* Ti6NbZrSi8 [P2/m], point defect V_Ti^{0} (site 4 of 4), periodic cell with 32 atoms: r2SCAN mean outward NN displacement Δr around the defect -0.081 Å, displacement d_max of the most displaced host atom 0.250 Å
* AlIn2PAs2 [P3m1], point defect V_P^{0} (next to 3 Al and 1 In), periodic cell with 48 atoms: r2SCAN mean outward NN displacement Δr around the defect -0.110 Å, displacement d_max of the most displaced host atom 0.870 Å